Calculated properties

crystal, space group, case, theory, result
PuTcB4, Pbam, "(100) surface, ending in B (out of PuTcB2) over B, PuTcB (out of PuTcB2) and B", r2SCAN, outer atoms move out from slab middle (B) -0.35 Å
BaAgInGe₂(001) slab, I4̄m2, terminated by half a layer of Ba over Ge, r2SCAN, outer atoms move out from slab middle (Ba) -0.21 Å